{"formula": "CrB-type YGe", "sg": "Cmcm, orthorhombic", "case": "c < a < b setting", "xc": "RPBE + Boltzmann transport with electron-phonon scattering", "remark": "the same calculation in r2SCAN missed its lab check on Hall coefficients for a constant mean free path; so anisotropic that a polycrystal's value can lie far from the mean", "ordinary R_H at 295 K (H ∥ a, low-field limit, negative if electron-like) [×10⁻¹⁰ m³/C]": -0.529, "ordinary low-field Hall coefficient R_H for B ∥ b at 295 K (negative for electrons) [×10⁻¹⁰ m³/C]": 3.82, "weak-field ordinary Hall constant at 295 K for a c-axis field (positive if hole-like) [×10⁻¹⁰ m³/C]": 9.03, "direction-averaged ordinary low-field Hall coefficient R_H at 295 K (negative for electrons) [×10⁻¹⁰ m³/C]": 4.11, "phonon-limited μ_H at 295 K (from directional averages) [cm²/Vs]": 14}
{"formula": "monoclinic Pt2LaGe2", "sg": "P21/c, monoclinic", "case": "relaxed using the r2SCAN functional, b the shortest axis and a the longest", "xc": "LAK + Boltzmann transport with a constant relaxation time", "remark": "the same calculation in r2SCAN missed its lab check on Hall coefficients for a constant mean free path; so anisotropic that a polycrystal's value can lie far from the mean", "direction-averaged ordinary low-field Hall coefficient R_H at 295 K (negative for electrons) [×10⁻¹⁰ m³/C]": 0.299}
{"formula": "PdTiGe", "sg": "Pnma, orthorhombic", "case": "DFT-r2SCAN optimised structure, b_0 < a_0 < c_0", "xc": "HSE06 + Boltzmann transport with a constant relaxation time", "remark": "the same calculation in r2SCAN missed its lab check on Hall coefficients for a constant mean free path; its Fermi surface is small, so slight doping could change this greatly; this method found a gap on its coarse mesh, which may be false", "ordinary R_H at 295 K (H ∥ a, low-field limit, negative if electron-like) [×10⁻¹⁰ m³/C]": 125, "ordinary low-field Hall coefficient R_H for B ∥ b at 295 K (negative for electrons) [×10⁻¹⁰ m³/C]": 89.8, "weak-field ordinary Hall constant at 295 K for a c-axis field (positive if hole-like) [×10⁻¹⁰ m³/C]": 74.8, "direction-averaged ordinary low-field Hall coefficient R_H at 295 K (negative for electrons) [×10⁻¹⁰ m³/C]": 96.6}
{"formula": "hafnium lead carbide MAX phase", "case": "after r2SCAN structural relaxation", "xc": "r2SCAN + SOC + Boltzmann transport with a constant mean free path", "remark": "the same calculation in r2SCAN missed its lab check; so anisotropic that a polycrystal's value can lie far from the mean", "ordinary R_H at 295 K (H ∥ a, low-field limit, negative if electron-like) [×10⁻¹⁰ m³/C]": -4.49, "weak-field ordinary Hall constant at 295 K for a c-axis field (positive if hole-like) [×10⁻¹⁰ m³/C]": -1.38, "direction-averaged ordinary low-field Hall coefficient R_H at 295 K (negative for electrons) [×10⁻¹⁰ m³/C]": -3.45}
{"formula": "Zn3Ni2Si", "sg": "Fd-3m, cubic", "case": "after r2SCAN structural relaxation", "xc": "r2SCAN + Boltzmann transport with a constant mean free path", "remark": "this method missed its lab check", "ordinary Hall effect (OHE) coefficient at 295 K (weak field, negative for electrons) [×10⁻¹⁰ m³/C]": 2.19}
{"formula": "Ta3Al2C", "sg": "P4132", "case": "r2SCAN structure", "xc": "r2SCAN + Boltzmann transport with a constant relaxation time", "remark": "this method missed its lab check on Hall coefficients for a constant mean free path", "ordinary Hall effect (OHE) coefficient at 295 K (weak field, negative for electrons) [×10⁻¹⁰ m³/C]": -7.38}
{"formula": "NiPdAs", "sg": "P-62m", "case": "r2SCAN structure", "xc": "r2SCAN + SOC + Boltzmann transport with a constant relaxation time", "remark": "the same calculation in r2SCAN missed its lab check on Hall coefficients for a constant mean free path", "ordinary R_H at 295 K (H ∥ a, low-field limit, negative if electron-like) [×10⁻¹⁰ m³/C]": 1.95, "weak-field ordinary Hall constant at 295 K for a c-axis field (positive if hole-like) [×10⁻¹⁰ m³/C]": -1.73, "direction-averaged ordinary low-field Hall coefficient R_H at 295 K (negative for electrons) [×10⁻¹⁰ m³/C]": 0.722}
{"formula": "Rb3Cu8S6", "sg": "C2/m", "case": "r2SCAN structure, axes b < c < a", "xc": "PBEsol + Boltzmann transport with a constant relaxation time", "remark": "the same calculation in r2SCAN missed its lab check on Hall coefficients for a constant mean free path; so anisotropic that a polycrystal's value can lie far from the mean", "direction-averaged ordinary low-field Hall coefficient R_H at 295 K (negative for electrons) [×10⁻¹⁰ m³/C]": -4.72}
{"formula": "Sn4NiLu", "sg": "Cmmm, orthorhombic", "case": "r2SCAN-optimized geometry with lattice parameters a < c < b", "xc": "r2SCAN + Boltzmann transport with a constant mean free path", "remark": "this method missed its lab check; a component's sign depends on the scattering that is assumed; the bands' parts of the mean Hall coefficient nearly cancel, so unequal scattering could change even its sign; so anisotropic that a polycrystal's value can lie far from the mean", "ordinary R_H at 295 K (H ∥ a, low-field limit, negative if electron-like) [×10⁻¹⁰ m³/C]": 1.50, "ordinary low-field Hall coefficient R_H for B ∥ b at 295 K (negative for electrons) [×10⁻¹⁰ m³/C]": 0.263, "weak-field ordinary Hall constant at 295 K for a c-axis field (positive if hole-like) [×10⁻¹⁰ m³/C]": 5.54, "direction-averaged ordinary low-field Hall coefficient R_H at 295 K (negative for electrons) [×10⁻¹⁰ m³/C]": 2.44}
{"formula": "MgCuSn", "sg": "F-43m", "case": "r2SCAN structure", "xc": "r2SCAN + SOC + Boltzmann transport with a constant mean free path", "remark": "the same calculation in r2SCAN missed its lab check", "ordinary Hall effect (OHE) coefficient at 295 K (weak field, negative for electrons) [×10⁻¹⁰ m³/C]": 2.01}
{"formula": "niobium tin carbide MAX phase", "case": "after r2SCAN structural relaxation", "xc": "r2SCAN + SOC + Boltzmann transport with a constant mean free path", "remark": "the same calculation in r2SCAN missed its lab check; a component's sign depends on the scattering that is assumed", "ordinary R_H at 295 K (H ∥ a, low-field limit, negative if electron-like) [×10⁻¹⁰ m³/C]": -3.56, "weak-field ordinary Hall constant at 295 K for a c-axis field (positive if hole-like) [×10⁻¹⁰ m³/C]": 0.788, "direction-averaged ordinary low-field Hall coefficient R_H at 295 K (negative for electrons) [×10⁻¹⁰ m³/C]": -2.11}
{"formula": "Pt8Ti", "sg": "I4/mmm, tetragonal", "case": "after r2SCAN structural relaxation", "xc": "r2SCAN + Boltzmann transport with a constant relaxation time", "remark": "this method missed its lab check on Hall coefficients for a constant mean free path; the mean Hall coefficient's sign depends on the scattering that is assumed", "ordinary R_H at 295 K (H ∥ a, low-field limit, negative if electron-like) [×10⁻¹⁰ m³/C]": -1.17, "weak-field ordinary Hall constant at 295 K for a c-axis field (positive if hole-like) [×10⁻¹⁰ m³/C]": -1.10, "direction-averaged ordinary low-field Hall coefficient R_H at 295 K (negative for electrons) [×10⁻¹⁰ m³/C]": -1.15}
{"formula": "BiPd3", "sg": "Pmma, orthorhombic", "case": "crystal structure from r²SCAN, lattice constants ordered c < b < a", "xc": "LAK + Boltzmann transport with a constant relaxation time", "remark": "the same calculation in r2SCAN missed its lab check on Hall coefficients for a constant mean free path; a component's sign depends on the scattering that is assumed", "ordinary R_H at 295 K (H ∥ a, low-field limit, negative if electron-like) [×10⁻¹⁰ m³/C]": 0.807, "ordinary low-field Hall coefficient R_H for B ∥ b at 295 K (negative for electrons) [×10⁻¹⁰ m³/C]": -7.17, "weak-field ordinary Hall constant at 295 K for a c-axis field (positive if hole-like) [×10⁻¹⁰ m³/C]": -0.162, "direction-averaged ordinary low-field Hall coefficient R_H at 295 K (negative for electrons) [×10⁻¹⁰ m³/C]": -2.17}
{"formula": "Cu2MgY2", "sg": "P4/mbm, tetragonal", "case": "after r2SCAN structural relaxation", "xc": "HSE06 + Boltzmann transport with a constant relaxation time", "remark": "the same calculation in r2SCAN missed its lab check on Hall coefficients for a constant mean free path; the mean Hall coefficient's sign depends on the scattering that is assumed", "ordinary R_H at 295 K (H ∥ a, low-field limit, negative if electron-like) [×10⁻¹⁰ m³/C]": 0.405, "weak-field ordinary Hall constant at 295 K for a c-axis field (positive if hole-like) [×10⁻¹⁰ m³/C]": 0.978, "direction-averaged ordinary low-field Hall coefficient R_H at 295 K (negative for electrons) [×10⁻¹⁰ m³/C]": 0.596}
{"formula": "Pd2Zn", "sg": "Pnma", "case": "r2SCAN structure, axes b < a < c", "xc": "HSE06 + Boltzmann transport with a constant mean free path", "remark": "the same calculation in r2SCAN missed its lab check", "ordinary R_H at 295 K (H ∥ a, low-field limit, negative if electron-like) [×10⁻¹⁰ m³/C]": -7.32, "ordinary low-field Hall coefficient R_H for B ∥ b at 295 K (negative for electrons) [×10⁻¹⁰ m³/C]": -1.79, "weak-field ordinary Hall constant at 295 K for a c-axis field (positive if hole-like) [×10⁻¹⁰ m³/C]": 0.467, "direction-averaged ordinary low-field Hall coefficient R_H at 295 K (negative for electrons) [×10⁻¹⁰ m³/C]": -2.88}
{"formula": "L12 SnPt3", "case": "after r2SCAN structural relaxation", "xc": "r2SCAN + SOC + Boltzmann transport with a constant mean free path", "remark": "the same calculation in r2SCAN missed its lab check; the lattice has imaginary phonons at 295 K in one or more functionals; the mean Hall coefficient's sign depends on the scattering that is assumed", "ordinary Hall effect (OHE) coefficient at 295 K (weak field, negative for electrons) [×10⁻¹⁰ m³/C]": 14.3}
{"formula": "CsCl-type IrGa", "sg": "Pm-3m", "case": "r2SCAN structure", "xc": "r2SCAN + SOC + Boltzmann transport with a constant mean free path", "remark": "the same calculation in r2SCAN missed its lab check; the mean Hall coefficient's sign depends on the scattering that is assumed", "ordinary Hall effect (OHE) coefficient at 295 K (weak field, negative for electrons) [×10⁻¹⁰ m³/C]": -1.94}
{"formula": "KRh2P2", "sg": "I4/mmm", "case": "r2SCAN structure", "xc": "r2SCAN + SOC + Boltzmann transport with a constant mean free path", "remark": "the same calculation in r2SCAN missed its lab check; a component's sign depends on the scattering that is assumed; so anisotropic that a polycrystal's value can lie far from the mean; numerically unsure, as it hardly conducts in one direction", "ordinary R_H at 295 K (H ∥ a, low-field limit, negative if electron-like) [×10⁻¹⁰ m³/C]": -3.92, "weak-field ordinary Hall constant at 295 K for a c-axis field (positive if hole-like) [×10⁻¹⁰ m³/C]": -7.29, "direction-averaged ordinary low-field Hall coefficient R_H at 295 K (negative for electrons) [×10⁻¹⁰ m³/C]": -5.04}
{"formula": "Pt2YSi2", "sg": "I4/mmm, tetragonal", "case": "after r2SCAN structural relaxation", "xc": "r2SCAN + Boltzmann transport with a constant relaxation time", "remark": "this method missed its lab check on Hall coefficients for a constant mean free path", "ordinary R_H at 295 K (H ∥ a, low-field limit, negative if electron-like) [×10⁻¹⁰ m³/C]": 1.76, "weak-field ordinary Hall constant at 295 K for a c-axis field (positive if hole-like) [×10⁻¹⁰ m³/C]": -1.38, "direction-averaged ordinary low-field Hall coefficient R_H at 295 K (negative for electrons) [×10⁻¹⁰ m³/C]": 0.715}
{"formula": "SrLiGe2", "sg": "Pnma, orthorhombic", "case": "DFT-r2SCAN optimised structure, b_0 < a_0 < c_0", "xc": "r2SCAN + SOC + Boltzmann transport with a constant mean free path", "remark": "the same calculation in r2SCAN missed its lab check; a component's sign depends on the scattering that is assumed; so anisotropic that a polycrystal's value can lie far from the mean", "ordinary R_H at 295 K (H ∥ a, low-field limit, negative if electron-like) [×10⁻¹⁰ m³/C]": -5.89, "ordinary low-field Hall coefficient R_H for B ∥ b at 295 K (negative for electrons) [×10⁻¹⁰ m³/C]": -7.54, "weak-field ordinary Hall constant at 295 K for a c-axis field (positive if hole-like) [×10⁻¹⁰ m³/C]": -0.846, "direction-averaged ordinary low-field Hall coefficient R_H at 295 K (negative for electrons) [×10⁻¹⁰ m³/C]": -4.76}
{"formula": "AuSrSi3", "sg": "I4mm, tetragonal", "case": "after r2SCAN structural relaxation", "xc": "LAK + Boltzmann transport with a constant mean free path", "remark": "the same calculation in r2SCAN missed its lab check; so anisotropic that a polycrystal's value can lie far from the mean", "ordinary R_H at 295 K (H ∥ a, low-field limit, negative if electron-like) [×10⁻¹⁰ m³/C]": 8.09, "weak-field ordinary Hall constant at 295 K for a c-axis field (positive if hole-like) [×10⁻¹⁰ m³/C]": 7.18, "direction-averaged ordinary low-field Hall coefficient R_H at 295 K (negative for electrons) [×10⁻¹⁰ m³/C]": 7.79}
{"formula": "Bi2Ge3Te6", "sg": "R3m, rhombohedral", "case": "after r2SCAN structural relaxation", "xc": "r2SCAN + SOC + Boltzmann transport with a constant relaxation time", "remark": "the same calculation in r2SCAN missed its lab check on Hall coefficients for a constant mean free path; without dispersion, so weakly bound layers or chains may lie too far apart; its Fermi surface is small, so slight doping could change this greatly; it has a gap, or nearly one, in some functional, so may be no metal; a component's sign depends on the scattering that is assumed", "ordinary R_H at 295 K (H ∥ a, low-field limit, negative if electron-like) [×10⁻¹⁰ m³/C]": -234, "weak-field ordinary Hall constant at 295 K for a c-axis field (positive if hole-like) [×10⁻¹⁰ m³/C]": 705, "direction-averaged ordinary low-field Hall coefficient R_H at 295 K (negative for electrons) [×10⁻¹⁰ m³/C]": 78.8}
{"formula": "Pt2Mo-type Ni2V", "case": "r²SCAN geometry, a < b < c setting", "xc": "PBEsol + Boltzmann transport with a constant relaxation time", "remark": "the same calculation in r2SCAN missed its lab check on Hall coefficients for a constant mean free path; a component's sign depends on the scattering that is assumed; so anisotropic that a polycrystal's value can lie far from the mean", "ordinary R_H at 295 K (H ∥ a, low-field limit, negative if electron-like) [×10⁻¹⁰ m³/C]": 1.56, "ordinary low-field Hall coefficient R_H for B ∥ b at 295 K (negative for electrons) [×10⁻¹⁰ m³/C]": -0.530, "weak-field ordinary Hall constant at 295 K for a c-axis field (positive if hole-like) [×10⁻¹⁰ m³/C]": 0.746, "direction-averaged ordinary low-field Hall coefficient R_H at 295 K (negative for electrons) [×10⁻¹⁰ m³/C]": 0.591}
{"formula": "CaSb2", "sg": "P21/m", "case": "r2SCAN structure, axes b < a < c", "xc": "PBEsol + Boltzmann transport with a constant relaxation time", "remark": "the same calculation in r2SCAN missed its lab check on Hall coefficients for a constant mean free path; without dispersion, so weakly bound layers or chains may lie too far apart; a component's sign depends on the scattering that is assumed; so anisotropic that a polycrystal's value can lie far from the mean", "direction-averaged ordinary low-field Hall coefficient R_H at 295 K (negative for electrons) [×10⁻¹⁰ m³/C]": 13.9}
{"formula": "PdLa", "sg": "Cmcm, orthorhombic", "case": "r2SCAN-optimized geometry with lattice parameters a < c < b", "xc": "HSE06 + Boltzmann transport with a constant relaxation time", "remark": "the same calculation in r2SCAN missed its lab check on Hall coefficients for a constant mean free path", "ordinary R_H at 295 K (H ∥ a, low-field limit, negative if electron-like) [×10⁻¹⁰ m³/C]": -0.921, "ordinary low-field Hall coefficient R_H for B ∥ b at 295 K (negative for electrons) [×10⁻¹⁰ m³/C]": 0.944, "weak-field ordinary Hall constant at 295 K for a c-axis field (positive if hole-like) [×10⁻¹⁰ m³/C]": -0.188, "direction-averaged ordinary low-field Hall coefficient R_H at 295 K (negative for electrons) [×10⁻¹⁰ m³/C]": -0.055}
{"formula": "InPtCa", "sg": "Pnma, orthorhombic", "case": "DFT-r2SCAN optimised structure, b_0 < a_0 < c_0", "xc": "HSE06 + Boltzmann transport with a constant mean free path", "remark": "the same calculation in r2SCAN missed its lab check; so anisotropic that a polycrystal's value can lie far from the mean", "ordinary R_H at 295 K (H ∥ a, low-field limit, negative if electron-like) [×10⁻¹⁰ m³/C]": 3.32, "ordinary low-field Hall coefficient R_H for B ∥ b at 295 K (negative for electrons) [×10⁻¹⁰ m³/C]": -2.20, "weak-field ordinary Hall constant at 295 K for a c-axis field (positive if hole-like) [×10⁻¹⁰ m³/C]": 2.54, "direction-averaged ordinary low-field Hall coefficient R_H at 295 K (negative for electrons) [×10⁻¹⁰ m³/C]": 1.22}
{"formula": "NiYC2", "sg": "Amm2, orthorhombic", "case": "r²SCAN geometry, a < b < c setting", "xc": "HSE06 + Boltzmann transport with a constant relaxation time", "remark": "the same calculation in r2SCAN missed its lab check on Hall coefficients for a constant mean free path; the lattice has imaginary phonons at 295 K in one or more functionals; a component's sign depends on the scattering that is assumed; so anisotropic that a polycrystal's value can lie far from the mean", "ordinary R_H at 295 K (H ∥ a, low-field limit, negative if electron-like) [×10⁻¹⁰ m³/C]": 40.0, "ordinary low-field Hall coefficient R_H for B ∥ b at 295 K (negative for electrons) [×10⁻¹⁰ m³/C]": -1.05, "weak-field ordinary Hall constant at 295 K for a c-axis field (positive if hole-like) [×10⁻¹⁰ m³/C]": -0.056, "direction-averaged ordinary low-field Hall coefficient R_H at 295 K (negative for electrons) [×10⁻¹⁰ m³/C]": 13.0}
{"formula": "ZrW2", "sg": "Fd-3m", "case": "r2SCAN structure", "xc": "HSE06 + Boltzmann transport with a constant relaxation time", "remark": "the same calculation in r2SCAN missed its lab check on Hall coefficients for a constant mean free path; the mean Hall coefficient's sign depends on the scattering that is assumed", "ordinary Hall effect (OHE) coefficient at 295 K (weak field, negative for electrons) [×10⁻¹⁰ m³/C]": 0.621}
{"formula": "Pd3Ti2", "sg": "Cmcm, orthorhombic", "case": "crystal structure from r²SCAN, lattice constants ordered c < b < a", "xc": "r2SCAN + Boltzmann transport with a constant mean free path", "remark": "this method missed its lab check; the mean Hall coefficient's sign depends on the scattering that is assumed; the bands' parts of the mean Hall coefficient nearly cancel, so unequal scattering could change even its sign", "ordinary R_H at 295 K (H ∥ a, low-field limit, negative if electron-like) [×10⁻¹⁰ m³/C]": 0.785, "ordinary low-field Hall coefficient R_H for B ∥ b at 295 K (negative for electrons) [×10⁻¹⁰ m³/C]": 1.85, "weak-field ordinary Hall constant at 295 K for a c-axis field (positive if hole-like) [×10⁻¹⁰ m³/C]": 0.904, "direction-averaged ordinary low-field Hall coefficient R_H at 295 K (negative for electrons) [×10⁻¹⁰ m³/C]": 1.18}
{"formula": "Nb5GaSn2", "sg": "I4/mcm", "case": "r2SCAN structure", "xc": "r2SCAN + Boltzmann transport with a constant relaxation time", "remark": "this method missed its lab check on Hall coefficients for a constant mean free path", "ordinary R_H at 295 K (H ∥ a, low-field limit, negative if electron-like) [×10⁻¹⁰ m³/C]": 2.31, "weak-field ordinary Hall constant at 295 K for a c-axis field (positive if hole-like) [×10⁻¹⁰ m³/C]": -17.5, "direction-averaged ordinary low-field Hall coefficient R_H at 295 K (negative for electrons) [×10⁻¹⁰ m³/C]": -4.30}
{"formula": "cubic Laves phase LuAl2", "sg": "Fd-3m, cubic", "case": "after r2SCAN structural relaxation", "xc": "r2SCAN + Boltzmann transport with a constant relaxation time", "remark": "this method missed its lab check on Hall coefficients for a constant mean free path", "ordinary Hall effect (OHE) coefficient at 295 K (weak field, negative for electrons) [×10⁻¹⁰ m³/C]": 3.85}
{"formula": "osbornite (titanium nitride)", "case": "after r2SCAN structural relaxation", "xc": "LAK + Boltzmann transport with a constant relaxation time", "remark": "the same calculation in r2SCAN missed its lab check on Hall coefficients for a constant mean free path", "ordinary Hall effect (OHE) coefficient at 295 K (weak field, negative for electrons) [×10⁻¹⁰ m³/C]": -0.943}